Calculated properties

According to r2SCAN, an O atom (bonded to 2 In and 2 Ga at 1.84 to 2.32 Å) in amorphous In-Ga-O with In:Ga = 1:2 (pristine structure from quench run 3) (remark: such values missed their lab check; a learned potential made the glass) has a ¹⁷O quadrupole coupling constant (C_Q) of 1.78 MHz and a quadrupolar asymmetry parameter η$_Q$ of 0.27.
According to HSE06, Ti$_{\mathrm{Hf}}$–Si$_{\mathrm{Hf}}$ in o-HfO$_2$ in Pca2$_1$, no. 29 (charge +1, spin 1/2, about C1 symmetry, nucleus: Hf with 7 O at 2.00 to 2.47 Å, 2.47 Å from the atom with the most spin) (remark: a lower, rearranged state exists; the electron may be partly the host's own; the isotropic part lacks core polarization) has an A$_{iso}$(¹⁷⁷Hf) of -5.15 MHz and an axial part (A∥ − A$_{iso}$)/2 of the ¹⁷⁷Hf hyperfine tensor of -0.09 MHz.